Simulation summary

r2SCAN+rVV10 gives Al₃Co₂Sr (No. 191) a computed E_gap of 0.00 eV.